At the rev-vdW-DF2 with spin-orbit coupling level, the AbC AbC-stacked PtSSe/SnS₂ heterobilayer with PtSSe on top, ordered Se-Pt-S from the bottom (stacking sequence read from the bottom up, capital letters denote anions, lattice-matched by strain) (remark: not checked against measurements) shows a valence-band maximum (VBM) energy referenced to the upper vacuum level, at a fraction 0.41 of the path from Γ to K of -6.435 eV, a VBM weight on layer 1 from the bottom of 2 %, a VBM weight on layer 2 from the bottom of 98 %, a M-valley conduction band edge Ec relative to the vacuum level on the upper side of -6.131 eV, a layer 1 character of the conduction-band minimum (bottom layer = 1) of 92 % and a layer 2 character of the conduction-band minimum (bottom layer = 1) of 8 %.
At the optB86b-vdW level, a PtSe₂ monolayer on a polar single-layer CuBiP₂Se₆ substrate (PtSe₂ on the polar layer's Cu-free face, √3×√3 on 1×1 cells twisted by 30°, polar layer strained to fit with its dipole pointing away from the interface) (remark: not checked against measurements) shows a valence band edge referenced to the upper vacuum level of -5.730 eV and a conduction band edge Ec relative to the vacuum level on the upper side of -4.633 eV.
According to rev-vdW-DF2, a bilayer of α-In2Se3-type Al2Se3 (fourfold side down) in AbBcA BcCaB stacking (bottom-up stacking notation, uppercase anions) (remark: not checked against measurements; rough, as the gap is nearly or fully closed) has a valence band edge referenced to the upper vacuum level of -6.631 eV and a conduction band edge Ec relative to the vacuum level on the upper side of -6.538 eV.
According to HSE06 on r²SCAN+rVV10 geometries, a ZrS₂ monolayer on a polar single-layer CuBiP₂S₆ substrate (ZrS₂ on the polar layer's Cu-free face, √3×√3 on 1×1 cells twisted by 30°, polar layer strained to fit with its dipole pointing away from the interface) (remark: not checked against measurements) has a valence band maximum relative to the vacuum above (at 0.47 of the way from Γ to M in the supercell's folded zone) of -6.859 eV, a VBM weight on layer 1 from the bottom of 96 %, a VBM weight on layer 2 from the bottom of 4 %, an E_CBM relative to the upper vacuum level, at M in the supercell's folded zone of -5.097 eV, a layer 1 character of the conduction-band minimum (bottom layer = 1) of 1 % and a layer 2 character of the conduction-band minimum (bottom layer = 1) of 99 %.